Computed values

## L12 GaFe$_{3}$, -2% biaxial strain in the (001) plane
r²SCAN+SOC results
density of electronic states g(E) within roughly 0.2 eV on either side of the Fermi level: 0.409 states/eV per atom
largest local magnetic moment (spin contribution): 2.562 μB
maximum absolute m$_{orb}$ over all atomic sites: 0.045 μB
experimental value: unstrained GaFe3 (Fm-3m): ordered moment 2.18 μB (for Fe, 298 K, site D)

## Ge2Sn4SiC in Amm2, -1.6% uniaxial strain along [100]
PET-MAD-S 1.6 (machine-learned potential) results
lowest zone-centre optic mode frequency (negative when imaginary): 45.23 1/cm

## InSrCsBr$_{6}$ in P312, on the lattice of CsSrInCl6
PBEsol+D3(BJ) results
⟨ε$_{∞}$⟩: 3.148
polarization-averaged long-wavelength refractive index: 1.774
birefringence Δn (n$_{e}$ − n$_{o}$): -0.063

## Zn$_{5}$Sc in F$\bar{4}$3m, on the lattice of ScCu5
PBEsol results
density of electronic states g(E) within roughly 0.2 eV on either side of the Fermi level: 0.367 states/eV per atom

## GaCuHf$_{2}$ in Amm2
PET-OMat-S (machine-learned potential) results
Hill-averaged shear modulus G$_{H}$: 58.65 GPa
aggregate Young's modulus Y (VRH): 150.9 GPa
isotropic Poisson ratio (VRH): 0.287
polycrystalline P-wave velocity: 4.153 km/s
S-wave velocity of the polycrystalline material: 2.271 km/s
Debye temperature from elastic constants: 288.3 K

## CdBeSeTe in Pmm2, +1.5% biaxial strain in the (100) plane
LDA results
lowest zone-centre optic mode frequency (negative when imaginary): 67.89 1/cm

## NiCa in P6$_{3}$/mmc
SevenNet-0 (machine-learned potential) results
ΔE$_{f}$: -0.12 eV/atom

## Zr3Si4C7 in R3m
r2SCAN results
m$_{e}$*: 0.57 m0

## FeFrF$_{6}$ in R$\bar{3}$m
PBEsol results
ΔE$_{f}$: -2.18 eV/atom

## MgLu$_{2}$ in P6$_{3}$/mmc
HSE06 results
calculated bandgap energy: 0.00 eV

## V$_{2}$TiC$_{2}$ in Immm
vdW-DF3-opt2 results
calculated bandgap energy: 0.00 eV

## chalcopyrite cadmium silicon diarsenide in I$\bar{4}$2d
B3LYP+SOC results
lowest zone-centre optic mode frequency (negative when imaginary): 56.38 1/cm

## In$_{2}$AuPd in P$\bar{3}$m1, +1.5% biaxial strain in the (0001) plane
HSE06 results
remark: without LO-TO splitting
highest optical phonon frequency at Γ: 197 1/cm

## Rh3P3I5Cl in P31m
vdW-DF2 results
mean atomic volume: 28.2 Å³ per atom

## NiScF$_{6}$ in R$\bar{3}$, at 6 GPa
PBEsol results
density of electronic states g(E) within roughly 0.2 eV on either side of the Fermi level: 0.572 states/eV per atom
spin polarization around the Fermi energy: 100 %
largest local magnetic moment (spin contribution): 0.792 μB

## Zn$_{4}$Cd$_{3}$Se$_{7}$ in R3m
MACE-MPA-0+D3(BJ) (machine-learned potential) results
mean atomic volume: 25.3 Å³ per atom